Calculated properties

formula  functional  remark  forward barrier height from the neighboring reactant-side minimum to the saddle point [eV]  reverse activation barrier from the local minimum immediately after the transition state [eV]
reaction Si3H8* + F* → SiH3SiH2SiH2* + HF* on C49-TiSi2(021)  non-spin-polarized r²SCAN+rVV10//rev-vdW-DF2  the same calculation in rev-vdW-DF2 missed its lab check; these minima needn't be the lowest  1.207  1.661
CHCCHCC* → CHCCCC* + H* on RuAl(110)  non-spin-polarized r²SCAN+rVV10//rev-vdW-DF2  the same calculation in rev-vdW-DF2 missed its lab check; these minima needn't be the lowest  1.492  0.658
Hf(NH2)Cl* → Hf(NH)Cl* + H* on HfN(100)  non-spin-polarized r²SCAN+rVV10//rev-vdW-DF2  the same calculation in rev-vdW-DF2 missed its lab check; these minima needn't be the lowest  0.828  1.756
reaction CH3CH2CH2* → CH3CH2CH* + H* on D023-ZrAl3(110)  non-spin-polarized r²SCAN+rVV10//rev-vdW-DF2  the same calculation in rev-vdW-DF2 missed its lab check; these minima needn't be the lowest  1.274  1.328